Calculated properties

bare, unpassivated amorphous InGaZnO4, In atom (in C4H10In; bonded to 2 C, and to 2 O of the surface) of reacted InEt3 (split into C4H10In (on O) and C2H5 (on In)), adsorbed at a surface density of 0.86 × 10¹⁴ per cm² by HSE06 ΔSCF on r²SCAN+rVV10 geometries (remark: not checked against measurements; one small patch, and a learned potential made the glass; other products may be lower) => core-level In 3d5/2 binding-energy shift (relative to In bonded to 3 C in gaseous InEt3) 0.11 eV
uncovered (111) face of In2O3 in its bixbyite form, surface In atom (bonded to 4 O, and to Cl of the adsorbate; 0.9 Å below the adsorbate-free surface's top heavy atom; one of 2 alike) beside the adsorbed product of the step MoO2Cl2 → MoO2Cl* + Cl*, adsorbed at a surface density of 0.56 × 10¹⁴ per cm² by PBEsol ΔSCF on r²SCAN+rVV10 geometries (remark: its lab check passed, but had no case like this; the product may have lower forms) => core-level In 3d5/2 binding-energy shift (relative to the substrate's own line) 0.50 eV